r²SCAN gives Pb_In in rhombohedral Li2AgInCl6 [R3, No. 146] (1 in every 4 substituted) a substitution energy of 1.57 eV.
HSE06 predicts that monoclinic strontium tungstate [P2/c, No. 13] has a calculated band gap of 4.81 eV.
GGA-PBEsol predicts that the (11-20) face of hexagonal LaZnSi [P-6m2, No. 187] (film 23.0 angstroms in thickness) has a density of states within about 0.2 eV of the Fermi level of 0.879 states/eV per atom.
r²SCAN predicts that rhombohedral Mn3NiSe6 [R-3, No. 148] (remark: doubtful) has a density of states within about 0.4 eV of the Fermi level of 0.379 states/eV per atom, a spin polarisation near the Fermi level of 68.48 % and a largest spin moment on one atom of 3.546 μB.